First-principles data

crystal	symmetry	system	experimental value	theory	remark	result
monoclinic Ta2PdS4TeSe	Cm	-	-	rev-vdW-DF2	-	volume 21.0 Å³/atom
monoclinic PtCoSe4	P2/m	atomically thin sheet, 1-layer	-	PBEsol	doubtful: it includes the strain energy of another functional's geometry	formation enthalpy -0.26 eV atom⁻¹
Nb2CSTe	P3m1	-	-	rVV10	-	bulk modulus K 72 GPa
monoclinic Ti3SiO8	Cm	Vac(Ti)^{×} defect (5-fold site), 36-site supercell	-	r2SCAN+rVV10	-	net spin magnetic moment per cell 4 μ_B; largest on-site spin moment 1.413 μ_B
monoclinic AlCsTe3	P21/c	-	-	DD-PBE0	-	calculated largest gap near EF 2.557 eV; calculated HOMO-LUMO gap 2.557 eV
Ni2AuIn4	R-3m	(10-11) surface, 3.6 Å film	-	LDA	-	work function 4.18 eV
ferroelectric LiNbO3	R3c	-	optical gap 3.9 eV (single crystal)	HSE06	-	calculated largest gap near EF 5.128 eV; calculated HOMO-LUMO gap 5.128 eV
monoclinic Sn2BaTe3	C2/c	(010) facet, t_film = 9.9 Å	-	HSE06	-	mean nearest-neighbour (NN) spacing 3.194 angstrom; film thickness (nucleus to nucleus) 6.748 angstrom; shortest interatomic distance d_min 3.066 angstrom
cubic RuPu	Pm-3m	-	-	LDA	doubtful	density of states within about 0.2 eV of the Fermi energy 2.487 states/eV per atom; mean carrier speed at the Fermi energy 1.632 10⁵ m/s; spin polarisation of the electronic states near the Fermi level 79.03 %; largest on-site spin moment 4.296 μ_B
hexagonal Mn3BaAs3	P63/m	(0001) facet, t_film = 4.1 Å	-	r2SCAN	doubtful	ionization potential (IP) 4.70 eV
tetragonal Al3P2As	P-4m2	Al(As)^{×} defect, 48-site supercell	-	r2SCAN+D3(BJ)-ATM	doubtful: the moment doesn't fit the electron count, so bands are partly filled on this k-mesh	calculated HOMO-LUMO gap 0.000 eV
15R-SiC	R3m	Ir substituting for Si (site 2 of 5), 1 in 20	-	OFR2	doubtful	net spin magnetic moment per cell 0.219 μ_B; largest on-site spin moment 0.094 μ_B
monoclinic YClBr2	C2/m	-	-	PET-OMat-S+D3(BJ) (machine-learned potential)	-	formation enthalpy -2.33 eV atom⁻¹
Zn2InAsN4	Pmn21	-	-	PBEsol	-	volume 12.3 Å³/atom
hexagonal CuGdO2	P63/mmc	Eu(Gd) defect, site fraction 1/8	-	PBEsol	-	lattice parameter a 3.597 angstrom; lattice constant c 11.24 angstrom; average bond length at the dopant site (6 nearest neighbors) 2.342 angstrom; lattice volume change on a per-atom basis 0.328 %
trigonal Ga2LaSi2	P-3m1	(11-20) facet, t_film = 12.8 Å	-	r2SCAN	-	surface formation energy 0.91 J/m^2
SnSi3C	R3m	neutral Si vacancy (site 6 of 6), 40-atom cell, from the pure elements	-	PET-OMAD-S (machine-learned potential)	-	defect formation energy -0.77 eV
TiRhCuAl	F-43m	neutral Al-on-Ti antisite, 32-atom cell, from the pure elements	-	PBEsol	-	defect formation energy 0.11 eV
tetragonal AuPtK5O2	P4/mmm	-	-	r2SCAN0	doubtful	calculated largest gap near EF 1.634 eV; calculated HOMO-LUMO gap 1.634 eV
AgHg2GaSeS3	Cm	-	-	HSE06	-	average electron effective mass 0.10 mₑ
ω-titanium	-	Rh(Ti) defect (11-fold site), site fraction 1/36	-	vdW-DF3-opt2	doubtful: it includes the strain energy of another functional's geometry	substitution energy E_sub -1.17 eV
orthorhombic In2Hf	Cmmm	(010) facet, t_film = 20.2 Å	-	PBEsol	-	work function 3.99 eV
orthorhombic ordered Sn0.5Si2Ge1.5C	Imm2	(100) facet, t_film = 3.5 Å	-	HSE06	-	calculated lowest direct band-gap energy E_dir 1.939 eV
ScHfZr2	Pnma	(001) surface, 12.8 Å film	-	r2SCAN+SOC	doubtful: it includes the strain energy of another functional's geometry	surface formation energy 1.84 J/m^2